Task: estimate the r2SCAN+rVV10 result for the (101̄) face of monoclinic titanium selenide (TiSe₃) (space group P2₁/m, no. 11) (top layer Se, then 2 Se, from the bulk band edges).
Answer: ionization energy 4.9 eV

Q: What does r2SCAN give for the (100) face of tetragonal scandium rhodium gallium boride (Sc₂Rh₅GaB₂) (space group P4/mbm, no. 127) (top layer Sc, then Rh)?
A: The work function Φ is 4.2 eV.

Q: What does r2SCAN+rVV10 give for a self-trapped hole in orthorhombic TaI₂Cl₂ (space group Immm, no. 71)?
A: The E_trap is 0.31 eV, the level position above the VBM is 0.76 eV and the lattice deformation energy is 0.45 eV.

Q: What does HSE06 give for interstitial gallium diffusion in C (diamond-cubic, 1+ charge state) (remark: In earlier runs, with structures that HSE06 relaxed itself, its barrier was 3.43 eV, so r2SCAN's may not suit this or the later methods)?
A: The diffusion barrier along [0 1 1] is 3.53 eV.

Q: What does HSE06 give for a monovacancy in Ge?
A: The E(3−/4−) - E_VBM is 0.71 eV and the E_CBM - E(3−/4−) is 0.04 eV.

Task: estimate the HSE06 result for a hydrogen–lithium defect pair (Hᵢ–Li_Al) in aluminum nitride (AlN).
Answer: E_b (Li_Al (q = 0) + Hᵢ (q = +1) → (Li_Al–Hᵢ) (q = +1), positive means attraction) 1.43 eV, E_b (Li_Al (q = -1) + Hᵢ (q = +1) → (Li_Al–Hᵢ) (q = 0), positive means attraction) 2.01 eV, E_b (Li_Al (q = -2) + Hᵢ (q = +1) → (Li_Al–Hᵢ) (q = -1), positive means attraction) 2.74 eV and E_b (Li_Al (q = -2) + Hᵢ (q = -1) → (Li_Al–Hᵢ) (q = -3), positive means attraction) -0.86 eV

Q: What does HSE06 give for the (101) face of monoclinic KSnC₂O₄F (space group P2₁/c, no. 14) (top layer 2 O (out of 3 O), then SnC, C, O (out of 3 O) and OF, from the bulk band edges)?
A: The conduction band minimum below the vacuum level is 2.8 eV.

Q: What does r2SCAN give for the (001) face of tetragonal strontium titanium iridium oxide (Sr₄Ti₃IrO₁₂) (space group P4/m, no. 83) (top layer Ti₂O₄, then Sr₂O₂, from the bulk band edges)?
A: The conduction band minimum below the vacuum level is 5.2 eV.

Task: estimate the r2SCAN result for the (411) surface of Sr2YCu2GaO7 (space group Ima2) (ending in Sr over Cu2O4 (out of Cu2O5) and Y2O, from the bulk band edges).
Answer: ionization energy 4.5 eV

Task: estimate the HSE06 result for the (101̄) face of X1-Lu₂SiO₅ (top layer O, then O, O and Lu, from the bulk band edges).
Answer: ionization energy 7.8 eV

Q: What does r2SCAN give for the (0001) face of trigonal intermetallic La₃YAl₈ (space group P3m1, no. 156) (top layer Al, then La and, on the other side, top layer La, then 3 Al)?
A: The average surface energy is 1.03 J/m^2 and the average isotropic surface stress (positive = tensile) is 1.4 N/m.

Q: What does r2SCAN with HSE06 band edges give for a nitrogen-site vacancy in wurtsalt ZrZnN₂ (1c: 2/3, 1/3, 0.19, μ_i fixed by equilibrium with the host's decomposition phases) (remark: further charges may be stable)?
A: The ΔH_f (E_F = E_VBM + E_g/2) is 1.80 eV.

Q: What does r2SCAN with HSE06 band edges give for a promethium atom occupying an antimony lattice site in orthorhombic NbSbO₄ (space group Pna2₁, no. 33) (defect formation energy minimized over growth conditions)?
A: The ΔH_f (E_F = E_VBM + E_g/2) is 0.74 eV.

Task: estimate the r2SCAN with HSE06 band edges result for a boron atom occupying a silicon lattice site in rhombohedral BaSiF₆ (space group R3̄m, no. 166).
Answer: number of unpaired electrons in the +1 charge state 0.00, number of unpaired electrons in the 0 charge state 1 and number of unpaired electrons in the -1 charge state 0.00

Task: estimate the r2SCAN result for the (111) face of L12 AlTi₃ (space group Pm3̄m, no. 221) (top layer AlTi3, then AlTi3).
Answer: work function Φ 4.3 eV

Q: What does r2SCAN with HSE06 band edges give for an oxygen-site vacancy in rhombohedral calcium tin oxide (CaSnO₃) (space group R3̄, no. 148) (defect formation energy minimized over growth conditions) (remark: further charges may be stable)?
A: The formation energy E_f of the defect with charge +2 for a Fermi level at the top of the valence band is -3.62 eV, the formation energy E_f of the defect with charge +1 for a Fermi level at the top of the valence band is -1.00 eV and the formation energy E_f of the defect with charge 0 for a Fermi level at the top of the valence band is 1.88 eV.